1. Y$_{3}$Pd$_{2}$Si$_{3}$ (Cmcm), r2SCAN-relaxed structure, a < b < c: LAK + Boltzmann transport with a constant relaxation time (remark: the same calculation in r2SCAN missed its lab check on Hall coefficients for a constant mean free path; so anisotropic that a polycrystal's value can lie far from the mean) ordinary Hall coefficient R$_{0}$ at 295 K in a weak field parallel to a (negative for electron-like carriers) -8.21 ×10⁻¹⁰ m³/C, 295 K ordinary Hall coeff. (low field, B along b, − for electrons, + for holes) 7.51 ×10⁻¹⁰ m³/C, 295 K low-field ordinary Hall coefficient (B along c, electrons negative, holes positive) 10.2 ×10⁻¹⁰ m³/C, 295 K ordinary Hall coeff. (low field, avg. over directions, − for electrons, + for holes) 3.18 ×10⁻¹⁰ m³/C
2. cleavage of free Si(SiH$_{3}$)F$_{3}$⁺ into SiF$_{3}$ and SiH$_{3}$ with the charge remaining on SiF$_{3}$: ωB97M-V//ωB97X-D3(BJ) (remark: not checked against measurements) ΔE of dissociation at 0 K 2.00 eV